## baddeleyite (zirconium dioxide), La_Zr-Ta_Zr complex, charge +1, spin 1/2, about C1 symmetry, nucleus: Zr with 7 O at 2.03 to 2.27 Å, 2.27 Å from the atom with the most spin
PBEsol on HSE06 geometries results
remark: hardly checked against measurements for such a metal; a lower, rearranged state exists; the isotropic part is numerically unsure by about 3 MHz; the isotropic part lacks core polarization
isotropic ⁹¹Zr HFCC: 4.54 MHz

## thermal ALD of HfSi with HfI4 precursor followed by SiH2I2 co-reactant on HfSi(210) (Si termination, cell with b < c < a), doses: 10 Pa for 2 s then 100 Pa for 10 s, with 5 s purges
a mean-field microkinetic model on rev-vdW-DF2 (worse than guessing on published processes) results
remark: this model missed its lab check; some by-products' volatility is assumed; no growth of HfSi; that may be false, as this functional puts deposition too far uphill
net Hf deposition per ALD cycle at 400 °C: 0.00 atoms/nm²
net Si deposition per ALD cycle at 400 °C: 0.00 atoms/nm²